Ti<sub>2</sub>PtSi<sub>2</sub> [P4/mbm], neutral boron in an interstitial position (B<sub>i</sub>), 30-atom supercell by DFT (PBEsol) => density of states within about 0.4 eV of the Fermi energy 0.537 states/eV per atom
La3TiPd12 [P4/mmm], neutral Pd vacancy (site 3 of 5), 32-atom cell by r2SCAN+SOC => density of states within about 0.4 eV of the Fermi energy 0.275 states/eV per atom
Cs<sub>2</sub>Cd<sub>2</sub>AsBi [P4mm], neutral arsenic vacancy defect (Vac<sub>As</sub>), 24-atom supercell by SG4 => density of states within about 0.4 eV of the Fermi energy 0.181 states/eV per atom
Ni<sub>4</sub>ZnO<sub>8</sub> [R-3m] by r2SCAN meta-GGA (remark: not the ground state; doubtful: the average over energy may be far from the value at the Fermi level itself, and can even change the other way) => density of states within about 0.4 eV of the Fermi energy 0.261 states/eV per atom, DOS spin polarization near E<sub>F</sub> 10.60 %
Ti<sub>4</sub>InGeN<sub>2</sub> [P-6m2], oxygen dopant on a nitrogen site (O<sub>N</sub>), 1-in-8 replacement by DFT-LDA => density of states within about 0.4 eV of the Fermi energy 0.580 states/eV per atom
Sc<sub>3</sub>FeC<sub>3</sub> [Cmcm], neutral scandium vacancy defect (Vac<sub>Sc</sub>) (site 1 of 2), 28-atom supercell by r2SCAN meta-GGA => density of states within about 0.4 eV of the Fermi energy 0.417 states/eV per atom, DOS spin polarization near E<sub>F</sub> 7.13 %, net spin magnetization integrated over the cell 5.695 Bohr magnetons, largest atomic spin magnetic moment 1.251 Bohr magnetons
V3Cr3Ge2 [R32] by HSE06 hybrid DFT => density of states within about 0.4 eV of the Fermi energy 0.379 states/eV per atom
ordered Ta<sub>7</sub>W<sub>0.5</sub>Mo<sub>0.5</sub> [P4/mmm], neutral hydrogen in an interstitial position (H<sub>i</sub>), 32-atom supercell by r2SCAN meta-GGA => density of states within about 0.4 eV of the Fermi energy 1.091 states/eV per atom
ordered Zr<sub>0.4</sub>Ti<sub>0.6</sub>C [Immm] by BEEF-vdW => density of states within about 0.4 eV of the Fermi energy 0.168 states/eV per atom
TaNbC [P3m1], neutral C vacancy, 27-atom cell by HSE06 hybrid DFT => density of states within about 0.4 eV of the Fermi energy 0.294 states/eV per atom
Pt<sub>2</sub>PdZn<sub>4</sub> [I4/mmm], lithium dopant on a zinc site (Li<sub>Zn</sub>), 1-in-16 replacement by optPBE-vdW => density of states within about 0.4 eV of the Fermi energy 0.284 states/eV per atom
Mg<sub>3</sub>La<sub>3</sub>PdAu<sub>2</sub> [P31m] by HISS => density of states within about 0.4 eV of the Fermi energy 0.707 states/eV per atom
Hf5Fe2Au [I4/mcm] by AM05 => density of states within about 0.4 eV of the Fermi energy 0.872 states/eV per atom
Mn<sub>4</sub>Al<sub>4</sub>SiGe<sub>3</sub> [I4mm] by r2SCAN meta-GGA => density of states within about 0.4 eV of the Fermi energy 0.371 states/eV per atom, DOS spin polarization near E<sub>F</sub> 15.46 %, largest atomic spin magnetic moment 2.272 Bohr magnetons
Hf<sub>2</sub>MoRu [P4/mmm], gold dopant on a ruthenium site (Au<sub>Ru</sub>), 1-in-8 replacement by SG4 => density of states within about 0.4 eV of the Fermi energy 0.828 states/eV per atom
LaAuIn5 [P4/mmm], Cd substituting for In (12-fold site), 1 in 20 by HSEsol => density of states within about 0.4 eV of the Fermi energy 0.365 states/eV per atom